When LaPtCu2 in R3m is calculated with PET-OMat-S (machine-learned potential), the bulk modulus B is 80 GPa.

We ran DFT-PBEsol on CsKH2Cl4 in I422, No. 97 and found that its bulk modulus B is 15 GPa.

When CuPdAu7 intermetallic in P312, No. 149 is calculated with PET-OMat-S (machine-learned potential), the bulk modulus B is 139 GPa.

When BaAgSi6 (barium silver silicide) in P4/mmm, No. 123 is calculated with PET-OMat-S (machine-learned potential), the bulk modulus B is 68 GPa.

When VCrNi8 in P4/m is calculated with DFT-PBEsol, the bulk modulus B is 246 GPa.

When LaZn2Ga3 intermetallic in P6/mmm, No. 191 is calculated with DFT-HSE06, the bulk modulus B is 69 GPa.

We ran DFT-PBEsol on Y2Cu3Al intermetallic in Cm, No. 8 and found that its bulk modulus B is 90 GPa.

When LiSrBi intermetallic in P63/mmc, No. 194 is calculated with SOGGA11, the bulk modulus B is 29 GPa.